## Ba4MgZnAs4 (I222, #23), -1.5% biaxial strain in the (001) plane
PBE results
unit cell dimension a: 6.576 Å
lattice constant b: 6.961 Å
c-axis lattice parameter: 13.73 Å
volumetric mass density: 4.959 g cm⁻³
average nearest-neighbor distance ⟨dNN⟩: 2.912 Å
minimum first-shell coordination distance d_min of As: 2.629 Å

## Ga4PAs3 (I-42m, #121), -4.5% biaxial strain in the (001) plane
PBE results
unit cell dimension a: 5.430 Å
c-axis lattice parameter: 11.79 Å
volumetric mass density: 5.108 g cm⁻³
average nearest-neighbor distance ⟨dNN⟩: 2.391 Å
minimum first-shell coordination distance d_min of P: 2.361 Å
maximum first-shell bond length around phosphorus: 2.361 Å

## Co6Pd (C2/m, #12)
PBEsol results
unit cell dimension a: 7.908 Å
lattice constant b: 3.535 Å
c-axis lattice parameter: 5.591 Å
volumetric mass density: 9.871 g cm⁻³
average nearest-neighbor distance ⟨dNN⟩: 2.415 Å
conventional unit-cell parameter β: 98.00 deg

## In2Al3NP4 (Cm, #8), +1% biaxial strain in the (010) plane
PBEsol results
unit cell dimension a: 13.03 Å
lattice constant b: 3.764 Å
c-axis lattice parameter: 9.550 Å
volumetric mass density: 3.704 g cm⁻³
average nearest-neighbor distance ⟨dNN⟩: 2.270 Å
minimum first-shell coordination distance d_min of N: 2.060 Å

## δ′-dititanium nitride, +2% biaxial strain in the (001) plane
PBEsol results
unit cell dimension a: 4.190 Å
c-axis lattice parameter: 8.671 Å
volumetric mass density: 4.788 g cm⁻³
average nearest-neighbor distance ⟨dNN⟩: 2.017 Å
minimum first-shell coordination distance d_min of Ti: 2.017 Å
maximum first-shell bond length around titanium: 2.100 Å
measured: unstrained Ti2N (P42/mnm): density 4.91 g/cm³ (X-ray density); unstrained Ti2N (α, tetragonal, I41/amd): a = 4.14, c = 8.805 Å

## KNi2O3 (C2/m)
PBE+U results
unit cell dimension a: 10.23 Å
lattice constant b: 6.100 Å
c-axis lattice parameter: 6.928 Å
conventional unit-cell parameter β: 119.5 deg

## Ca2MnP2 (Cm, #8)
PBE results
unit cell dimension a: 20.62 Å
lattice constant b: 4.147 Å
c-axis lattice parameter: 13.61 Å
conventional unit-cell parameter β: 109.5 deg

## LiHgNiF6 (P-31c)
PBE+U results
unit cell dimension a: 5.200 Å
c-axis lattice parameter: 9.848 Å

## Cu2PF (R-3m), at 4 GPa
PBEsol results
unit cell dimension a: 2.952 Å
c-axis lattice parameter: 18.62 Å
volumetric mass density: 6.277 g cm⁻³
average nearest-neighbor distance ⟨dNN⟩: 2.304 Å
minimum first-shell coordination distance d_min of P: 2.304 Å
maximum first-shell bond length around phosphorus: 2.304 Å

## Sn2GeSiO8 (Cmmm, #65), -3% uniaxial strain along [010]
PBEsol results
unit cell dimension a: 6.343 Å
lattice constant b: 6.297 Å
c-axis lattice parameter: 6.075 Å
volumetric mass density: 6.380 g cm⁻³
average nearest-neighbor distance ⟨dNN⟩: 1.854 Å
minimum first-shell coordination distance d_min of Si: 1.776 Å

## Sr3Mg2Ni8Sn (C2/m, #12)
PBE results
unit cell dimension a: 15.67 Å
lattice constant b: 4.046 Å
c-axis lattice parameter: 9.502 Å
conventional unit-cell parameter β: 118.4 deg

## Ti2IrPtSi4 (Pm)
PBE results
unit cell dimension a: 4.677 Å
lattice constant b: 3.849 Å
c-axis lattice parameter: 6.506 Å
volumetric mass density: 8.443 g cm⁻³
average nearest-neighbor distance ⟨dNN⟩: 2.410 Å
conventional unit-cell parameter β: 91.15 deg